First-principles data

With r2SCAN-D4//ωB97X-D3(BJ), we obtain for the initial complex of SiH2Br2 with AlH3 on the gas-phase ligand-exchange pathway to SiH3Br + AlH2Br (spin multiplicity 1) (remark: not checked against measurements) an enthalpy minus the summed enthalpies of the isolated reactants, all at 298 K of -36.6 kJ mol⁻¹. Calculations on an intermediate of the gas-phase ligand exchange NiCl2 + AlH(CH3)2 → NiHCl + Al(CH3)2Cl (triplet, with both the old and the new bonds) with PW6B95-D3(BJ)//ωB97X-D3(BJ) (remark: not checked against measurements) yield an enthalpy minus the summed enthalpies of the isolated reactants, all at 298 K of -164.3 kJ mol⁻¹. With ωB97M-V//ωB97X-D3(BJ), we obtain for the exit-channel complex of the gas-phase CoCl2 + SiH2I2 → CoClI + SiH2ClI ligand exchange (S = 3/2) (remark: not checked against measurements) an enthalpy minus the summed enthalpies of the isolated reactants, all at 298 K of -77.2 kJ mol⁻¹. Calculations on the reactant complex of the gas-phase oxidative addition Rh(CH2CHCH2)(CO) + HBr → RhH(CH2CHCH2)Br(CO) (singlet) with r2SCAN-D4//ωB97X-D3(BJ) (remark: not checked against measurements) yield an enthalpy minus the summed enthalpies of the isolated reactants, all at 298 K of -70.3 kJ mol⁻¹.